Simulation summary

HSE06 run on wz-ZnS with a cation-site Mg concentration of 8.33%, fully relaxed, single Zn44Mg4S48 SQS, single domain (remark: not checked against measurements) finished: piezoelectric constant d33 = 2.3 pm/V, piezoelectric constant d31 = -1.4 pm/V, piezoelectric constant d15 = -3.9 pm/V, piezoelectric constant d33,f of a clamped film (along c) = 1.45 pm/V
optB88-vdW//rev-vdW-DF2 run on SiCH3* → CH3* + Si* step on the Ni-terminated δ-Ni2Si(100) slab (axes b < a < c) (remark: the same calculation in rev-vdW-DF2 missed its lab check; the surface itself rearranges) finished: activation barrier from the adsorbed reactant = 0.92 eV
LAK on r²SCAN geometries run on InGaZnO4 (amorphous, quench rate = 3 K/ps), O atom (bonded to 1 Ga and 2 Zn; to 2 Ga and 2 Zn without the defect; 2.13 Å from the defect) at an O vacancy (charge 0; the missing O was bonded to 2 In, 1 Ga and 1 Zn; nearest metals Zn at 1.5 Å, In at 1.9 Å, Ga at 2.1 Å, In at 3.0 Å and Ga at 3.6 Å) (remark: such values missed their lab check; a learned potential made the glass; includes a lasting rearrangement of the glass) finished: quadrupole coupling C_Q of ¹⁷O = 5.65 MHz
transition-state theory on ωB97M-V//r²SCAN+rVV10 run on amorphous Al2O3 surface bearing 7.2 OH groups per nm², reaction O-[C3H9Si]* + Ru(EtCp)2 → O-Ru(EtCp)* + [C3H9Si]EtCp (Ru(EtCp)2 = bis(ethylcyclopentadienyl)ruthenium) at a full inhibitor layer of (dimethylamino)trimethylsilane (bound by SiMe3(NMe2) + H* → SiC3H9* + C2H7N; 2.7 per nm²), less one molecule per cell,, lateral cell area 1.11 nm², under 10 Pa of gas (remark: not checked against measurements; one patch of a glass that a learned potential made; the slab has a lower form; with estimated vibrations) finished: log10 of the rate constant of the reaction from the adsorbed state in s⁻¹ (250 °C) = -24.7
TASK on r²SCAN geometries run on diamond-cubic Si (Fd-3m) with 3.12% of its atoms replaced by Tl (1.5×10²¹ cm⁻³), periodic dopants in charge state q = 0, undoped lattice parameters from r2SCAN, w/o SOC (remark: not checked against measurements; the mass is rough, as the band is strongly mixed) finished: band velocity relative to the undoped band's (corrected for the array's band folding, at the Fermi surface) = 0.99
r²SCAN+rVV10 run on perovskite NdAlO3, stress-free, space group R-3c, pseudocubic axes a ≤ b ≤ c (remark: not checked against measurements; functionals give different space groups; from finite fields, so perhaps 2-3% low) finished: optical permittivity along a = 4.24, optical permittivity along b = 4.24, optical permittivity along c = 4.24
r2SCAN run on a-InGaZnO (In:Ga:Zn = 1:1:2), O atom (bonded to 2 In and 2 Zn; 3.20 Å from the defect) at interstitial H (charge +1; as a hydroxyl; nearest metals Zn at 2.2 Å, Zn at 2.5 Å, In at 2.6 Å, In at 2.8 Å and In at 2.8 Å) (remark: not checked against measurements; a learned potential made the glass; without the cell's charged background, about 0.2 eV higher per unit of positive charge; with the core hole its sign may differ) finished: initial-state O 1s binding-energy shift (relative to its element's mean in the defect-free film) = -0.20 eV, initial-state O 1s binding-energy shift (relative to the same atom without the defect) = 0.11 eV
RPBE//r²SCAN+rVV10 run on Si(100)-(2×1):OH,H with one OH and one H per dimer and the OH groups aligned along one side of the row, reaction O-H* + O-MoO2Cl* → (O)2MoO2* + HCl (later ligand exchange; following O-H* + MoO2Cl2 → O-MoO2Cl* + HCl; the grafted Mo is bonded to one O of the surface), surface supercell of 1.18 nm² (remark: r2SCAN+rVV10 missed its lab check on barriers) finished: activation barrier = 1.16 eV, reverse barrier (from the adsorbed products) = 0.58 eV
HSE06 on r²SCAN geometries run on a-InGaZnO (In:Ga:Zn = 2:1:2), Ga atom (bonded to 4 O; 2.97 Å from the defect) at interstitial H (charge +1; as a hydroxyl; nearest metals Zn at 2.4 Å, Zn at 2.5 Å, In at 2.8 Å, Ga at 3.0 Å and In at 3.1 Å) (remark: such values missed their lab check; a learned potential made the glass) finished: quadrupole coupling C_Q of ⁷¹Ga = -10.9 MHz
ωB97M-V//ωB97X-D3(BJ) run on the gas-phase dissociation MoCl2(NCMe)2 → MoCl2(NCMe) + MeCN, NCMe: acetonitrile (remark: not checked against measurements) finished: bond dissociation energy at 0 K = 0.78 eV
r²SCAN + a Boltzmann size-effect model run on B27-titanium monoboride, (111) single crystal, in-plane transport perpendicular to [01-1], fully diffuse surface scattering (p = 0) (remark: not checked against measurements; its bulk resistivity comes from a calculation that missed its lab check) finished: square-wire resistivity at 295 K (5 nm wide) = 62.0 μΩ cm, square-wire resistivity at 295 K (10 nm wide) = 42.3 μΩ cm, square-wire resistivity at 295 K (20 nm wide) = 32.6 μΩ cm
rev-vdW-DF2 run on surface reaction CHCC_ads → CH_ads + C2_ads at the Co/Si-terminated (110) surface of CoSi2 (remark: not checked against measurements) finished: reaction energy (each species adsorbed separately) = 0.50 eV